Computed values

Calculations on Ge₃Te₂S in No. 164 with r2SCAN+rVV10 yield an enthalpy of formation of -0.04 eV per atom.

Calculations on Rh₃NiHo₄ in No. 47 with r²SCAN yield an enthalpy of formation of -0.83 eV per atom.

Calculations on CdMg₂Te₃ in No. 9 with r2SCAN+rVV10 yield an enthalpy of formation of -0.86 eV per atom.

With r²SCAN, we obtain for ScCaSb in No. 129 an enthalpy of formation of -0.96 eV per atom.

Calculations on Y₃ONS₂ in No. 12 with r²SCAN yield an enthalpy of formation of -2.69 eV per atom.

With r²SCAN, we obtain for Nb2CoB2 in Immm an enthalpy of formation of -0.64 eV per atom.

With r2SCAN+U, we obtain for Nb₂CoCa₃O₉ in No. 14 an enthalpy of formation of -3.06 eV per atom.

Calculations on La2NiGa in P21/m with r2SCAN+rVV10 yield an enthalpy of formation of -0.47 eV per atom.

With r²SCAN, we obtain for VMn₂Ge in No. 225 an enthalpy of formation of -0.25 eV per atom.

Calculations on CdBeSi₂As₄ in No. 82 with r²SCAN yield an enthalpy of formation of -0.21 eV per atom.

Calculations on Cu₆Nd₂Ba₄O₁₃ in No. 69 with r²SCAN yield an enthalpy of formation of -2.06 eV per atom.

Calculations on PdNb₂Se₆ in No. 12 with r²SCAN yield an enthalpy of formation of -0.81 eV per atom.